1. bare Ru(0001) as against amorphous HfO2 with 6.7 × 10¹⁴ OH/cm², initial uptake of tetrakis(dimethylamido)hafnium after the inhibitor 3-hexyne (100 Pa; a full layer wherever it stays), 10 Pa precursor partial pressure: transition-state theory on r²SCAN+rVV10 (no better than guessing on published processes) (remark: this method missed its lab check on sticking probabilities; first steps on ideal surfaces, not a film's selectivity; one patch of a glass that a learned potential made; this approach missed its lab check on selectivity; uptake on Ru(0001) is rough) orders of magnitude by which uptake on Ru(0001) is faster than on HfO2 at 150 °C -21.5, orders of magnitude by which uptake on Ru(0001) is faster than on HfO2 at 250 °C -19.5, orders of magnitude by which uptake on Ru(0001) is faster than on HfO2 at 350 °C -18.0